Within hybrid DFT (HSE06), Sc incorporated on the Hf sublattice adjacent to interstitial H (Sc_Hf–H_i) in HfO4Zr in Pc, #7 (polar orthorhombic phase, Hf and Zr in alternate (001) planes, charge -1, spin 1/2, about C1 symmetry, nucleus: O with 2 Hf at 2.11 to 2.27 Å and 2 Zr at 2.14 to 2.23 Å, 2.23 Å from the atom with the most spin) (remark: this charge is never the stable one) is found to have a smallest-magnitude principal value of the ¹⁷O hyperfine tensor of -5.40 MHz, an intermediate-magnitude principal value of the ¹⁷O hyperfine tensor of -6.08 MHz, a ¹⁷O A-tensor eigenvalue of largest magnitude of -23.4 MHz and an A_iso^core(¹⁷O) of 3.79 MHz.